| Formula | Case | Theory | Remark | Result |
|---|---|---|---|---|
| hydroxylated α-cristobalite SiO₂(101) (single silanols, 4.9 OH/nm²) | O atom (in C4H10InO3; bonded to O and In; accepting an H bond from O) of the adsorbed product of the step O-InEt2* + O3 → O-InEt(OOOEt)* (earlier: InEt3 binds at O-H and loses Et as C2H6), coverage = 0.61/nm2 | HSE06 ΔSCF on r²SCAN+rVV10 geometries | its lab check passed, but had no case like this; the product may have lower forms | O 1s core-level binding energy (CLBE, from the surface's pre-adsorption vacuum level, aligned to one measured peak) 537.87 eV; O 1s core-level shift with respect to the substrate line -0.09 eV |
| hydroxylated m-HfO₂(1̄11) slab with 2.3 singly coordinated and 2.3 bridge-bonded OH groups per nm² of surface | surface O atom (bonded to H and Hf, and to In of the adsorbate; 0.1 Å above the adsorbate-free surface's top heavy atom) beside intact adsorbed InCl3, coverage = 0.76/nm2 | r²SCAN ΔSCF on r²SCAN+rVV10 geometries | its lab check passed, but had no case like this | O 1s core-level binding energy (CLBE, from the surface's pre-adsorption vacuum level, aligned to one measured peak) 536.70 eV; O 1s core-level shift with respect to the substrate line 1.50 eV; initial-state contribution to the O 1s core-level shift relative to the substrate peak 0.52 eV; final-state contribution to the O 1s core-level shift relative to the substrate peak 0.98 eV |
| hydroxylated hexagonal La₂O₃(0001) (10.0 OH/nm²) | surface O atom (bonded to H and 2 La, and to Hf of the adsorbate; 0.1 Å below the adsorbate-free surface's top heavy atom) beside the adsorbed product of the step O-Hf(C5H5)(NMe2)2* + H2O → O-Hf(C5H5)(NMe2)(OH)* + HNMe2 (earlier: HfCp(NMe2)3 binds at O-H and loses NMe2 as HNMe2), coverage = 0.83/nm2 | r²SCAN ΔSCF on r²SCAN+rVV10 geometries | its lab check passed, but had no case like this; one of several forms of this termination; the surface is metastable, as it has a lower form; the product may have lower forms; a little less sure, as it converged slowly | O 1s core-level binding energy (CLBE, from the surface's pre-adsorption vacuum level, aligned to one measured peak) 534.88 eV |